Simulation summary

Task: estimate the r²SCAN+rVV10 result for Ag2SSe3SiSr in P1, No. 1.
Answer: elastic constant C44 17.4 GPa, elastic constant C55 13.4 GPa, elastic constant C66 20.8 GPa, elastic constant C14 -0.5 GPa, elastic constant C15 0.8 GPa and elastic constant C16 8.4 GPa

Q: What does DFT-HSE06 give for FeGe2O7Sm in P2_1/c, No. 14 (remark: 4f moments left out)?
A: The size of the largest magnetic moment inside any iron atomic sphere is 3.95 μ_B and the size of the largest magnetic moment inside any oxygen atomic sphere is 0.13 μ_B.

Task: estimate the r²SCAN+rVV10 result for As2Y3 in Pnma, No. 62.
Answer: enthalpy of formation -1.41 eV atom⁻¹

Task: estimate the DFT-r2SCAN result for CoIrZn6 in Pmm2, No. 25.
Answer: log-log slope of magnetic moment versus volume 2.18 and bulk modulus (K) 133 GPa

Q: What does r²SCAN+rVV10 shifted to the HSE06 gap give for Ce2Cs3LaTe6 in C2/m, No. 12?
A: The RI (λ = 589 nm, ⊥ ab plane) is 2.27, the real part of the refractive index for E ∥ a at 589 nm is 2.39 and the b-axis refractive index at 589 nm is 2.39.

Task: estimate the DFT-r2SCAN result for Ga3Ni2Sc2 in C2/m, No. 12.
Answer: unscreened Drude plasma frequency ħω_p 4.04 eV, minimum unscreened plasma energy over polarizations 2.81 eV, position of the lowest plasmon resonance 14.78 eV, percentage of solar radiation absorbed by an opaque slab 42 %, visible light transmission (VLT) through a 10 nm film 28 % and hyperbolic window width 0.00 eV

Q: What does DFT-r2SCAN give for fluorite-type radium difluoride?
A: The average Bader charge of Ra is 1.75 e and the average Bader charge of F is -0.88 e.

Task: estimate the r²SCAN+U result for BaCr2F9Na in P2_1/c, No. 14.
Answer: nearest-neighbour Cr–F distance 1.87 Å, nearest-neighbour Na–F distance 2.22 Å and nearest-neighbour Ba–F distance 2.70 Å